Calculated properties

Calculations on the (001) surface of CuCo2As2O8 (space group P-1) (18.7 Å film) with r2SCAN meta-GGA yield a surface energy of 0.47 J/m².
Calculations on a (110)-oriented surface of FrAt (space group #221) (6.6 Å thick film) with PET-MAD-S 1.6 (machine-learned potential) yield a surface energy of 0.14 J/m².
Calculations on the (100) surface of BaMg2Ge2 (space group I4/mmm) (6.9 Å film) with r2SCAN+SOC (remark: doubtful: it includes the strain energy of another functional's geometry) yield a surface energy of 0.97 J/m².
Calculations on the (010) surface of SrPd2Al (space group Pmmn) (6.9 Å film) with mBEEF (remark: doubtful: it includes the strain energy of another functional's geometry) yield a surface energy of 1.01 J/m².
Calculations on a (010)-oriented surface of BiIn (space group #59) (11.3 Å thick film) with HISS+SOC (remark: doubtful: it includes the strain energy of another functional's geometry) yield a surface energy of 0.30 J/m².
Calculations on a (001)-oriented surface of wolframite-type MoFeO₄ (space group #13) (7.3 Å thick film) with HSE06 hybrid DFT (remark: doubtful: it includes the strain energy of another functional's geometry) yield a surface energy of 0.56 J/m².
Calculations on the (110) surface of AgCu5 (space group P4/mmm) (7.5 Å film) with DFT-LDA (remark: doubtful: it includes the strain energy of another functional's geometry) yield a surface energy of 2.04 J/m².
Calculations on a (100)-oriented surface of Pd₁₃Si₂ (space group #2) (9.7 Å thick film) with HSE06 hybrid DFT (remark: doubtful: it includes the strain energy of another functional's geometry) yield a surface energy of 1.54 J/m².